Y6NbO12 in R-3 by r²SCAN → formation energy -3.61 eV/atom